Simulation summary

With r2SCAN+rVV10, we obtain for BiPdSe (space group P213) a formation enthalpy of -0.42 eV per atom.
Calculations on Ca23O32Ti4Zn (space group #65) with PBE0 yield a formation enthalpy of -3.05 eV per atom.
Calculations on an AsCu8(010) slab (space group #63) with RPBE yield a RPBE molecular adsorption energy of O2 of -0.55 eV.
With r2SCAN+rVV10, we obtain for Nb2NiSe4 (space group #164) a density ρ of 6.99 g/cc, an energy relative to competing phases of 70 meV atom⁻¹, a cohesion energy of 5.01 eV per atom and an electronic DOS g(E_F) of 0.37 per eV per atom.
Calculations on ferroelectric strontium bismuth niobate with r2SCAN meta-GGA yield a density ρ of 7.13 g/cc, an energy relative to competing phases of -18 meV atom⁻¹ and a cohesion energy of 5.67 eV per atom. Experimentally, SrBi2Nb2O9 (Cmc21) has a density of 7.275 g/cm³ (from XRD lattice parameters).
With r2SCAN meta-GGA, we obtain for scandium(III) selenide (Sc2Se3) (space group #70) a net spin moment of 0.00 μB/atom.
With r2SCAN meta-GGA, we obtain for Zr2CuGeSi3 (space group Cmcm) a density ρ of 5.87 g/cc, an energy relative to competing phases of 24 meV atom⁻¹, a cohesion energy of 5.31 eV per atom and an electronic DOS g(E_F) of 0.28 per eV per atom.
Calculations on MnI2 (space group P-3m1) with r2SCAN+rVV10 yield a cell volume per atom of 33.4 Å3/atom.
Calculations on a Co3Fe2Ge(100) slab (space group #71) with r2SCAN meta-GGA yield an E_surf of 2.23 J/m².
Calculations on interstitial N in alpha-silicon nitride with r2SCAN meta-GGA yield a single-atom nitrogen binding energy in the host of -4.91 eV, a volume occupied by a single inserted N atom of 10.8 Å^3 and a change in total magnetic moment of the cell on adding one N atom of 1 Bohr magnetons.
With r2SCAN meta-GGA, we obtain for ZrAgCd (space group P63/mmc) a shear modulus of elasticity of 38 GPa and a modulus of elasticity of 102 GPa.
With r2SCAN+rVV10, we obtain for InNbS2 (space group P-6m2) a formation enthalpy of -1.06 eV per atom.
With r2SCAN+U, we obtain for spinel iron orthogermanate a shear modulus of elasticity of 65 GPa and a modulus of elasticity of 174 GPa.
With a hydrogen-like model (on r2SCAN+rVV10's band mass), we obtain for interstitial H in In4SbAs3 (space group P-43m) (remark: a hydrogen-like estimate) a distance of the deepest charge transition level from the closer band edge of 0.00 eV and a depth of the donor charge transition level from the CBM of 0.00 eV.
With r2SCAN meta-GGA, we obtain for DyN2U (space group #166) (remark: 4f moments left out) a net spin moment of 0.00 μB/atom.
Calculations on Ni12Pr2Si7 (space group #174) with r2SCAN meta-GGA (remark: 4f moments left out) yield a net spin moment of 0.00 μB/atom.